Simulation summary

r2SCAN+rVV10 with HSE06 band edges run on Fm-3m NbN(100)/F-43m GaAs(110) (remark: this method failed a lab check: a barrier's change between two metals on one substrate) finished: n-type SBH = 0.98 eV, p-type SBH = 0.33 eV [observed: NbN on GaAs: Schottky barrier for electrons 0.73 eV (n-type, after 800 C 10 s anneal, I-V)]
r2SCAN+rVV10 with HSE06 band edges run on Cd(0001) deposited on fluorite-structured CaF2(111) finished: n-type SBH = 3.44 eV
r2SCAN+rVV10 with HSE06 band edges run on Ta(110) deposited on monoclinic tungsten trioxide-structured WO3(001) finished: n-type SBH = 0.03 eV
r2SCAN with HSE06 band edges run on Ti2Pd3/ZnO(0001) interface (remark: this method failed its lab check) finished: n-type SBH = -0.32 eV, p-type SBH = 2.82 eV
r2SCAN with HSE06 band edges run on NiGa/Si(100) interface (remark: this method failed its lab check) finished: n-type SBH = 0.49 eV, p-type SBH = 0.63 eV
r2SCAN with HSE06 band edges run on Ag3Sn/GaAs(110) interface (remark: this method failed its lab check) finished: n-type SBH = 0.80 eV, p-type SBH = 0.42 eV
r2SCAN with HSE06 band edges run on HfZn2/H-terminated diamond(100) interface (remark: this method failed its lab check) finished: n-type SBH = 4.89 eV, p-type SBH = 0.41 eV
DFT-HSE06 run on Si→As substitution at the Sc3Si5(11-20)/Si(001) junction interface, sheet concentration of 1.12×10¹⁴ atoms/cm² (remark: an idealized interface; the same calculation in r2SCAN failed its lab check) finished: barrier height for electrons (Φ_B,n) = 0.21 eV, hole Schottky barrier height = 0.94 eV